Task: estimate the GW (G₀W₀@r2SCAN) result for MgZn3Se3Te (R3m).
Answer: calculated direct band gap 2.019 eV

Q: What does LDA give for ordered Si0.25Ge0.75N (Pm)?
A: The hole eff. mass (directional harmonic avg.) is 0.334 m₀.

Task: estimate the HSE06 result for ordered In0.8Al0.2N (R3m).
Answer: calculated band-gap energy 1.0 eV

Q: What does r²SCAN give for WAg3O3F3 (R3)?
A: The Debye temperature from elastic constants is 158.9 K.